Calculated properties

Task: estimate the HSE06 result for the (011) facet of Nb1 O5 V1 (Pnma) (O-terminated, with a half-occupied layer of O and V beneath, from the bulk band edges).
Answer: ionization energy 9.97 eV

Task: estimate the HSE06 result for a magnesium-on-tin antisite defect in olivine-type Mg2SnS4.
Answer: transition level ε(2+/0) measured from the VBM 1.13 eV, transition level ε(2+/0) measured down from the CBM 2.11 eV, transition level ε(0/2-) measured from the VBM 1.28 eV and transition level ε(0/2-) measured down from the CBM 1.97 eV